Simulation summary

Within N12, PbSi6C2Ge5 (#160) is found to have a volume of 18.8 Å³/atom.